{"compound": "Nb6MoSn", "space_group": "Pm-3", "method": "PET-MAD-S 1.6 (machine-learned potential)", "heat of formation [eV atom⁻¹]": -0.08}
{"compound": "SnHgCuLiS4", "space_group": "I-4, #82", "method": "AM05", "heat of formation [eV atom⁻¹]": -0.49}
{"compound": "lithium hexafluorobismuthate (LiBiF6)", "space_group": "P312, #149", "method": "RPA@r2SCAN", "heat of formation [eV atom⁻¹]": -2.20}
{"compound": "Al4P3Bi", "space_group": "R3m, #160", "method": "optB88-vdW", "heat of formation [eV atom⁻¹]": -0.47}
{"compound": "Na2AuAs", "space_group": "Cmcm", "method": "PET-MAD-S 1.6 (machine-learned potential)", "heat of formation [eV atom⁻¹]": -0.59}
{"compound": "SnSiSe3", "space_group": "R-3, #148", "method": "DFT-LDA", "heat of formation [eV atom⁻¹]": -0.23}
{"compound": "Hg2Cd2SeS3", "space_group": "C2, #5", "method": "r2SCAN meta-GGA", "heat of formation [eV atom⁻¹]": -0.52}
{"compound": "AlCuSr2", "space_group": "R3m, #160", "method": "HSE06 hybrid DFT", "heat of formation [eV atom⁻¹]": -0.12}
{"compound": "beta-hafnium chloronitride", "method": "optB88-vdW", "remark": "doubtful: it relaxed to a cell whose proportions differ from the given one's by over 8%", "heat of formation [eV atom⁻¹]": -2.25}
{"compound": "Ca3SbBrCl2", "space_group": "P4/mmm, #123", "method": "HSE06 hybrid DFT", "heat of formation [eV atom⁻¹]": -1.96}
{"compound": "Au2ThAg2Se4", "space_group": "C2/m, #12", "method": "r2SCAN+SOC", "remark": "doubtful: it includes the strain energy of another functional's geometry", "heat of formation [eV atom⁻¹]": -0.62}
{"compound": "Al4Pt2MoW", "space_group": "Pmmm, #47", "method": "vdW-DF2", "heat of formation [eV atom⁻¹]": -0.39}
{"compound": "Cd2HgZn3S6", "space_group": "P3m1", "method": "PET-OMat-S (machine-learned potential)", "heat of formation [eV atom⁻¹]": -0.61}
{"compound": "EuMn2Sb2", "space_group": "P3m1", "method": "r2SCAN meta-GGA", "heat of formation [eV atom⁻¹]": -0.69}
{"compound": "Al4Cu2AgIr", "space_group": "P3m1, #156", "method": "r2SCAN meta-GGA", "heat of formation [eV atom⁻¹]": -0.39}
{"compound": "InGaSe2", "space_group": "P-1", "method": "HSE06 hybrid DFT", "heat of formation [eV atom⁻¹]": -0.58}